Within hybrid DFT (HSE06), a Ga dopant on a Fe site (Ga_Fe) in perovskite strontium ferrate(IV) (1 out of 7) is found to have a substitutional energy of -0.10 eV. Within r2SCAN+SOC, the (100) RhNi surface (space group I41/amd, tetragonal) (3.6 Å thick layer) is found to have a density of states within about 0.2 eV of the Fermi energy of 1.218 states/eV per atom, a largest atomic spin magnetic moment of 1.040 μ_B and a magnitude of the largest atomic orbital magnetic moment of 0.089 μ_B. Within PET-OMat-S (machine-learned potential), a Cd dopant on a Ga site (Cd_Ga) (next to 8 Ir and 4 V) in VIr4Ga3 (space group C2/m, monoclinic) (1 out of 12) is found to have a substitutional energy of 1.46 eV. Al substituting for Sn in SnGa4O7 (space group Pmn21) (1 in 4) was studied in DFT-PBEsol, where its calculated largest energy gap near the Fermi level equals 2.124 eV and its calculated energy gap between occupied and unoccupied states equals 0.000 eV. YbCu4Cd (space group F-43m, cubic) was studied in DFT-PBEsol (remark: doubtful), where its density of states within about 0.4 eV of the Fermi energy equals 0.481 states/eV per atom. Within PET-OMat-S (machine-learned potential), MoGe2 (molybdenum digermanide) (space group P6222, hexagonal) is found to have a formation energy of -0.08 eV atom⁻¹. Within BEEF-vdW, neutral antisite Y on the Ge sublattice (Y_Ge) (site 2 of 3) in Y2Cu3GaGe4 (space group P-4m2, tetragonal) (30-site supercell) is found to have a density of states within about 0.4 eV of the Fermi energy of 0.364 states/eV per atom. The (100) surface of TaNb2Ru5 (space group Pbam) (10.8 Å film) was studied in DFT (LDA), where its density of states within about 0.2 eV of the Fermi energy equals 0.767 states/eV per atom. Within Stillinger-Weber (force field), Zn8S2TeSe5 (space group Pm, monoclinic) is found to have a bulk modulus of 78 GPa. Within DFT (r2SCAN), a Cl dopant on a B site (Cl_B) in NiB (nickel monoboride) (space group C2/c, monoclinic) (1 out of 16) is found to have a density of states within about 0.4 eV of the Fermi energy of 0.391 states/eV per atom. A Te dopant on a P site (Te_P) in Zn2Si2PAs3 (space group C2, monoclinic) (1 out of 4) was studied in DFT-PBEsol, where its substitutional energy equals 1.50 eV. the (001) AuBiO2 surface (space group P21/m, monoclinic) (11.8 Å thick layer) was studied in DFT (r2SCAN), where its γ_surf equals 0.22 J m⁻². Within DFT (r2SCAN), Mn8InCo15Si8 (space group F-43m) is found to have an a of 11.36 Å. the (11-20) WTiSiC3 surface (space group P3m1, trigonal) (6.3 Å thick layer) was studied in hybrid DFT (HSE06) (remark: doubtful), where its calculated lowest direct bandgap equals 0.336 eV. A Ta dopant on a Ti site (Ta_Ti) (next to 6 Ge, 4 Si, 2 Ti and 2 W) in Ti3WGe4Si4 (space group P2, monoclinic) (1 out of 6) was studied in DFT (r2SCAN), where its substitutional energy equals 0.73 eV. Within DFT-PBEsol, a neutral N interstitial in CoAl2 (space group P4/mmm) (24-atom cell, Al-rich) is found to have a formation energy of -0.29 eV.